DFT-r2SCAN gives the point defect Zn_Ge⁰ in Rb2ZnGe [Cmcm, orthorhombic] (32-atom simulation cell) a net spin moment of the cell of 2 μB and a largest spin moment on one atom of 0.145 μB. DFT-PBEsol predicts that Mg2Ga2AlVS6Se2 [Cm, monoclinic] has an energy of formation of -0.88 eV/atom. DFT-r2SCAN predicts that TaNbVWTe8 [Cm] has a net moment of 0.16 μB/atom. r2SCAN+SOC gives the (11-20) BaGaSnH surface [P3m1, trigonal] (11.3-Å-thick slab) (remark: doubtful: it includes the strain energy of another functional's geometry) a surface energy of 0.70 J/m2. DFT-PBEsol gives In4AlAs3Sb2 [Cm, monoclinic] a lowest optical phonon at the zone centre (negative if imaginary) of 34.08 cm⁻¹. DFT-PBEsol gives the point defect Se_Te (next to 2 Cd and 2 Hg) in Cd4HgS3Te2 [Cm, monoclinic] (1 out of 6) a substitution energy of -0.33 eV. DFT-r2SCAN predicts that BiInF6 [R-3, rhombohedral] has a lattice constant a of 5.522 Å and a lattice constant c of 15.39 Å. DFT-r2SCAN gives the point defect Te_i⁰ in Pb8Se3Te5 [P-4m2, tetragonal] (32-atom simulation cell) a largest shift of a host atom of 1.372 Å. MACE-MPA-0 (machine-learned potential) gives TaNb3Co8Ga4 [Pm-3m, cubic] a bulk modulus of 213 GPa. HSEsol predicts that the (010) surface of BaGa2Ge2 [Cmcm] (10.7 Å film) has a density of states within about 0.2 eV of the Fermi level of 0.284 states/eV per atom. DFT-PBEsol gives MgCd2ZnS3Te [Pm, monoclinic] a bulk modulus of 57 GPa. MS-B86bl gives Sb substituting for Se (next to 3 Cd and 1 Hg) in Cd3HgSe2Te2 [Pm] (1 in 8) a calculated gap between filled and empty levels of 0.000 eV. DFT-HSE06 predicts that Sc3Ti5N8 [R-3m, rhombohedral] has an energy of formation of -1.93 eV/atom. EAM (force field) predicts that the (10-10) surface of NiAgCu4 [P-3m1] (6.7 Å film) has a surface energy of 1.43 J/m2. DFT-HSE06 gives the point defect Ta_Mo⁰ (site 1 of 3) in Ta3Mo3C4 [P4mm, tetragonal] (40-atom simulation cell) a density of states within about 0.4 eV of the Fermi level of 0.361 states/eV per atom. PBEsol+DMFT predicts that the point defect Fe_Mn in MnCuZn6 [P4/mmm, tetragonal] (1 out of 4) has a largest lasting moment of a d shell in the paramagnet of 2.783 μB and a largest instantaneous moment of a d shell of 3.040 μB. HSEsol gives the (100) LaRhNiAl2 surface [P4/nmm, tetragonal] (6.4-Å-thick slab) a work function of 3.74 eV. DFT (LDA) gives the (0001) Pt2NiCu9 surface [P-3m1, trigonal] (6.3-Å-thick slab) (remark: doubtful: it includes the strain energy of another functional's geometry) a surface energy of 2.12 J/m2. DFT-PBEsol predicts that the point defect Mg_Mo in WC-type molybdenum mononitride (1 out of 27) has a density of states within about 0.4 eV of the Fermi level of 0.513 states/eV per atom. DFT (LDA) gives the (100) surface of Ru2CuAl3 [P4/nmm] (8.5 Å film) a calculated band gap of 0.00 eV. DFT-PBEsol predicts that the (110) WCr surface [Pm-3m, cubic] (8.5-Å-thick slab) has a work function of 4.95 eV. DFT-r2SCAN gives the point defect Ba_Na in NaLaOsH6 [F-43m, cubic] (1 out of 8) a substitution energy of 0.98 eV. TM gives TiCrAl6 [P4/mmm, tetragonal] a density of states within about 0.4 eV of the Fermi level of 0.430 states/eV per atom, a spin polarisation near the Fermi level of -8.92 % and a largest spin moment on one atom of 2.152 μB. DFT-HSE06 gives the (11-20) RbLiSnF6 surface [P312, trigonal] (8.1-Å-thick slab) a calculated band gap of 4.59 eV. DFT-r2SCAN gives the point defect Re_Zn (site 2 of 2) in 4H-zinc sulfide [P63mc, hexagonal] (1 out of 16) a net spin moment of the cell of 0.942 μB and a largest spin moment on one atom of 0.434 μB. DFT-r2SCAN predicts that Pt substituting for Ni in ScRh2Ni [P4/mmm] (1 in 8) has a substitution energy of -1.03 eV. DFT-HSE06 predicts that the (110) V2FeGa surface [Ama2, orthorhombic] (3.7-Å-thick slab) has a calculated band gap of 0.00 eV. MS0 predicts that the (10-11) cesium nonachlorodibismuthate surface [P321, trigonal] (10.8-Å-thick slab) has an ionization energy of 6.44 eV. DFT-HSE06 gives the point defect V_Se⁰ in a sheet of CaMgP2Se6 (30-atom simulation cell) (remark: doubtful) an ionization energy of 6.84 eV. LC-ωPBE gives MoPO4 [Cmcm, orthorhombic] (remark: not the ground state) a calculated widest gap near the Fermi level of 8.386 eV, a calculated gap between filled and empty levels of 8.386 eV and a largest spin moment on one atom of 2.024 μB. MACE-MPA-0 (machine-learned potential) predicts that VCr8 [I4/mmm, tetragonal] has a bulk modulus of 228 GPa. DFT-HSE06 gives Ni2CuAl4 [Amm2, orthorhombic] (remark: doubtful: it includes the strain energy of another functional's geometry) an energy of formation of -0.46 eV/atom.